First-principles data

We ran PET-MAD-S 1.6 (machine-learned potential) on trigonal SnMgN2 in P3m1 and found that its formation energy per atom is -0.4 eV/atom.
We ran r2SCAN+SOC on tetragonal GaInPAs in P-4m2 (remark: doubtful: it includes the strain energy of another functional's geometry) and found that its formation energy per atom is -0.4 eV/atom.
We ran PET-OMat-S+D3(BJ) (machine-learned potential) on monoclinic TaInCl8 in P2 and found that its formation energy per atom is -1.5 eV/atom.
When TiBrCl in Imma is calculated with LAK (remark: doubtful: it includes the strain energy of another functional's geometry), the formation energy per atom is -1.5 eV/atom.
When Pt4C in Pm-3m is calculated with r²SCAN, the formation energy per atom is 0.5 eV/atom.
When orthorhombic SnGeO4 in Pmn2_1 is calculated with WC (remark: doubtful: it includes the strain energy of another functional's geometry), the formation energy per atom is -1.7 eV/atom.
We ran PET-OMAD-S (machine-learned potential) on tetragonal Mg5S4Se in I-4m2 and found that its formation energy per atom is -1.4 eV/atom.
When MnFePtNi5 in Pmm2 is calculated with PBEsol, the formation energy per atom is -0.1 eV/atom.